Calculated properties

Crystal, Space group, System, Functional, Result
Hf4SnBN4, #87, -, vdW-DF2, density of states N(E) averaged over approximately EF ± 0.2 eV 0.290 states/eV per atom
RbLiSe, #129, +1.2% uniaxial strain along [100], r2SCAN+D3(BJ), atomic volume 26 Å³/atom